First-principles data

Calculations on Al$_3$C$_4$ScSi (0001) in P3m1, trigonal with r²SCAN (remark: may be polar) yield a surface energy of 1.43 J/m^2. Calculations on a (111) slab of LiPaN$_2$ (lithium protactinium nitride) in Fm$\bar{3}$m, cubic with r2SCAN+rVV10 yield a surface energy of 1.11 J/m^2. With r2SCAN+rVV10, we obtain for OSe$_2$W (110) in P4/mbm, tetragonal a surface energy of 0.71 J/m^2. With r²SCAN, we obtain for a (10$\bar{1}$3) slab of BaAgSb (barium silver antimonide) in P6$_3$/mmc, hexagonal (remark: perhaps lowered by a distortion) a surface energy of 0.67 J/m^2. Calculations on 1H-AlCaSi (10$\bar{1}$2) with GGA-PBE yield a surface energy of 0.90 J/m^2. Calculations on the (001) surface of D023-ZrGa3 in I4/mmm with r²SCAN yield a surface energy of 1.28 J/m^2. Calculations on a (100) slab of Cu$_2$CdI$_4$ (copper cadmium iodide) in I$\bar{4}$2m, tetragonal with r2SCAN+rVV10 yield a surface energy of 0.25 J/m^2. Calculations on the (02-21) surface of Hf2V3Os in R-3m with r²SCAN yield a surface energy of 2.80 J/m^2. Calculations on the (10-10) surface of PdPtSi3 in P63mc (another cut) with r²SCAN yield a surface energy of 1.37 J/m^2. Calculations on a (11$\bar{1}$) slab of LiBa$_2$Pt$_2$ intermetallic in C2/c, monoclinic with r²SCAN yield a surface energy of 0.48 J/m^2. Calculations on half-Heusler BiPdYb (100) (another termination) with r2SCAN+rVV10 yield a surface energy of 1.13 J/m^2. Calculations on a (311) slab of Zr$_2$ReTc intermetallic in Fm$\bar{3}$m, cubic with r2SCAN+rVV10 yield a surface energy of 2.63 J/m^2. With r2SCAN+rVV10, we obtain for AsB$_2$Mo$_4$Nb (110) in I4/mcm, tetragonal a surface energy of 2.76 J/m^2. With r2SCAN+rVV10, we obtain for a (100) slab of K$_3$Al$_2$As$_3$ (potassium aluminum arsenide) in F$\bar{4}$3m, cubic a surface energy of 0.19 J/m^2. Calculations on the K7NaSc8Cl16F16 (100) surface in Fmm2 with r²SCAN yield a surface energy of 0.40 J/m^2. Calculations on a (001) slab of RbPt$_2$Ge$_2$ (rubidium platinum germanide) in Fmmm, orthorhombic (another termination) with GGA-PBE yield a surface energy of 0.43 J/m^2.